Simulation summary

We ran r2SCAN on interstitial P in NiAl (Pm-3m) (most stable site, P next to 4 Ni and 4 Al) and found that its nearest P–Ni separation is 2.07 angstrom, its nearest P–Al separation is 2.15 angstrom and its distance between the P atom and the closest Al site of the perfect lattice is 1.54 angstrom.